We ran RPBE//rev-vdW-DF2 on atomic F adsorbed on Si-terminated IrSi(011) (axes b < a < c) precovered with 5.7 F per nm² (1.57 nm² cell) (remark: the same calculation in rev-vdW-DF2 missed its lab check on clean surfaces; the surface itself rearranges; an adsorbed state may be short-lived) and found that its adsorption energy ΔE_ads (exothermic negative) is -3.82 eV and its coverage-induced change in adsorption energy from the clean surface (positive if weaker) is 1.28 eV.

When a Zn atom (bonded to 4 O; 3.69 Å from the defect) at an O vacancy holding one H (charge +1; as H on metal; the missing O was bonded to 1 In and 3 Zn; nearest metals In at 1.9 Å, Zn at 2.0 Å, Zn at 2.0 Å, Zn at 2.3 Å and Zn at 3.4 Å) in a-In-Zn-O (cation ratio In:Zn = 1:3) is calculated with HSE06 on r2SCAN geometries (remark: such values missed their lab check; a learned potential made the glass; includes a lasting rearrangement of the glass), the C_Q (e²qQ/h) of ⁶⁷Zn is 30.3 MHz.

When Mo(C6H6)2(ads) on NH-precovered Mo(110) with a NH areal density of 9.1 × 10^14 cm⁻² (1.75 nm² surface supercell) is calculated with r2SCAN+rVV10//rev-vdW-DF2 (remark: the same calculation in rev-vdW-DF2 missed its lab check on clean surfaces; the layer rearranges into a higher form than its reference, and a lower one may exist), the adsorption energy ΔE_ads (exothermic negative) is -1.71 eV and the coverage-induced change in adsorption energy from the clean surface (positive if weaker) is 0.56 eV.

We ran r2SCAN+rVV10//rev-vdW-DF2 on the elementary step SiI2N(CH3)2* + * → SiIN(CH3)2* + I* on tetragonal MoSi2(112) with Si termination (remark: the same calculation in rev-vdW-DF2 missed its lab check; the saddle has no imaginary mode on a rigid slab) and found that its activation energy from the adsorbed reactant is 0.04 eV.

We ran rev-vdW-DF2 on CCCHCC* dissociation into CHCC* + C2* on ScSi(010) with a mixed Sc/Si termination (c < a < b) (remark: this method missed its lab check) and found that its activation energy from the adsorbed reactant is 1.14 eV.

When the 180° domain wall on (11-20) in wurtzite Al0.583Mg0.208Zr0.208N (the armchair inversion boundary, one random arrangement of 240 sites) is calculated with HSE06 on r2SCAN+rVV10 geometries (remark: not checked against measurements), the domain-wall energy is 207 mJ/m² and the average barrier to domain-wall displacement by one step with the wall constrained to stay planar is 153 mJ/m².

When wz-Al0.75Sc0.25N with Si and compensating vacancies on 6.25% and 2.08% of the cation lattice sites, respectively ((0001) growth plane, 0% biaxial strain, disorder represented by a single quasi-random Al32Sc12Si3N48 supercell) is calculated with DFT (PBEsol) (remark: not checked against measurements), the static dielectric constant perpendicular to c at fixed strain is 9.82 and the ε33^S (static) is 13.14.

We ran DFT (r2SCAN) on a Zn atom (bonded to 3 O; to 4 O without the defect; 2.38 Å from the defect) at an O vacancy holding two H (charge +2; as one H on metal and a hydroxyl; the missing O was bonded to 1 In and 3 Zn; nearest metals Zn at 1.9 Å, Zn at 2.0 Å, Zn at 2.4 Å, In at 2.6 Å and Ga at 3.1 Å) in amorphous indium gallium zinc oxide with an atomic ratio of In:Ga:Zn = 1:1:4 (remark: such values missed their lab check; a learned potential made the glass) and found that its C_Q (e²qQ/h) of ⁶⁷Zn is 46.9 MHz and its electric field gradient asymmetry parameter is 0.35.